DFT results

(100)-oriented Rb$_2$CuAuCl$_6$ surface [No. 139], d$_{slab}$ = 14.0 Å / PET-OMat-S (machine-learned potential) / surface energy: 0.08 J/m²
(101)-oriented TiCuSn$_4$ surface [No. 124], d$_{slab}$ = 6.3 Å / DFT-HSE06 (remark: doubtful: it includes the strain energy of another functional's geometry) / surface energy: 0.65 J/m²
(11$\bar{2}$0)-oriented PdPtGe surface [No. 156], d$_{slab}$ = 6.1 Å / DFT (LDA) (remark: doubtful: it includes the strain energy of another functional's geometry) / surface energy: 1.78 J/m²
(100)-oriented D022-TiNi$_3$ surface, d$_{slab}$ = 3.5 Å / TM (remark: doubtful: it includes the strain energy of another functional's geometry) / surface energy: 2.96 J/m²
(100)-oriented TiRh$_2$ surface [No. 62], d$_{slab}$ = 10.5 Å / DFT-HSE06 (remark: doubtful: it includes the strain energy of another functional's geometry) / surface energy: 2.62 J/m²
hexagonal Gd2O2S [P-3m1], (10-11) surface, 11.8 Å film / DFT-r2SCAN / surface energy: 1.71 J/m²
(110)-oriented Heusler ScPd$_2$Pb surface, d$_{slab}$ = 9.3 Å / MACE-MPA-0 (machine-learned potential) / surface energy: 0.78 J/m²
(10$\bar{1}$1)-oriented ferric oxide surface [No. 167], d$_{slab}$ = 7.8 Å / SevenNet-l3i5 (machine-learned potential) / surface energy: 1.35 J/m²; vs experiment: Fe2O3 (haematite, R-3c): mean surface energy = 1.357 J/m² (surface free energy in vacuo)
(10$\bar{1}$0)-oriented Hf$_3$PdNi$_2$Al$_3$ surface [No. 189], d$_{slab}$ = 18.0 Å / HSE12 (remark: doubtful: it includes the strain energy of another functional's geometry) / surface energy: 2.40 J/m²
(100)-oriented Yb$_3$Co surface [No. 62], d$_{slab}$ = 7.1 Å / PET-OMat-S (machine-learned potential) / surface energy: 1.02 J/m²
Li2PbO3 [C2/c], (010) surface, 13.9 Å film / DFT-PBEsol / surface energy: 1.43 J/m²
(11$\bar{2}$0)-oriented TaSn$_2$ surface [No. 180], d$_{slab}$ = 3.6 Å / SevenNet-0 (machine-learned potential) / surface energy: 0.58 J/m²
(101)-oriented Pt$_5$PdZn$_4$ surface [No. 123], d$_{slab}$ = 11.1 Å / DFT-r2SCAN / surface energy: 1.85 J/m²
(110)-oriented Sc$_5$Co$_4$Cu surface [No. 123], d$_{slab}$ = 8.7 Å / PET-OMat-S (machine-learned potential) / surface energy: 1.43 J/m²
(110)-oriented Pd$_4$AuSn surface [No. 12], d$_{slab}$ = 7.1 Å / DFT-HSE06 (remark: doubtful: it includes the strain energy of another functional's geometry) / surface energy: 1.39 J/m²
(110)-oriented CsCl-type LuCd surface [No. 221], d$_{slab}$ = 7.7 Å / PET-MAD-S 1.6 (machine-learned potential) / surface energy: 1.23 J/m²
(110)-oriented Y$_2$TeSe surface [No. 99], d$_{slab}$ = 11.6 Å / vdW-DF3-opt1 (remark: doubtful: it includes the strain energy of another functional's geometry) / surface energy: 0.54 J/m²
MgIrGe [P-62m], (10-10) surface, 22.8 Å film / DFT-PBEsol / surface energy: 1.73 J/m²
(11$\bar{2}$0)-oriented Hf$_2$TaC$_2$N surface [No. 156], d$_{slab}$ = 8.0 Å / DFT-PBEsol / surface energy: 3.42 J/m²
(11$\bar{2}$0)-oriented YMnC$_2$ surface [No. 194], d$_{slab}$ = 6.7 Å / DFT-HSE06 (remark: doubtful: it includes the strain energy of another functional's geometry) / surface energy: 1.83 J/m²
Ti3W4 [R-3m], (0001) surface, 6.3 Å film / PET-OMAD-S (machine-learned potential) / surface energy: 3.30 J/m²
MgY2Sc [P4mm], (110) surface, 9.9 Å film / DFT-r2SCAN / surface energy: 1.01 J/m²
(101)-oriented CaPd$_2$Au$_4$ surface [No. 139], d$_{slab}$ = 12.7 Å / PET-MAD-S 1.6 (machine-learned potential) / surface energy: 1.12 J/m²
HfRhSi [Pnma], (010) surface, 7.8 Å film / r²SCAN+SOC / surface energy: 2.60 J/m²
(101)-oriented WRh surface [No. 123], d$_{slab}$ = 8.9 Å / DFT-PBEsol / surface energy: 2.96 J/m²
(010)-oriented lithium monophosphide surface [No. 14], d$_{slab}$ = 9.8 Å / HSEsol (remark: doubtful: it includes the strain energy of another functional's geometry) / surface energy: 0.92 J/m²
(11$\bar{2}$0)-oriented Li$_2$BaCaP$_2$ surface [No. 164], d$_{slab}$ = 4.4 Å / DFT-r2SCAN / surface energy: 0.72 J/m²
(110)-oriented lithium oxide surface [No. 136], d$_{slab}$ = 12.1 Å / rigid-ion Morse (force field) / surface energy: 0.61 J/m²
(10$\bar{1}$1)-oriented PtAg surface [No. 166], d$_{slab}$ = 7.2 Å / HSEsol (remark: doubtful: it includes the strain energy of another functional's geometry) / surface energy: 1.58 J/m²
(0001)-oriented VRh$_3$ surface [No. 194], d$_{slab}$ = 10.7 Å / PET-OMat-S (machine-learned potential) / surface energy: 2.11 J/m²
Pd3Se [Cmcm], (100) surface, 7.7 Å film / optB88-vdW (remark: doubtful: it includes the strain energy of another functional's geometry) / surface energy: 1.40 J/m²
(100)-oriented Ti$_2$W$_2$CN surface [No. 119], d$_{slab}$ = 6.3 Å / DFT-PBEsol / surface energy: 2.42 J/m²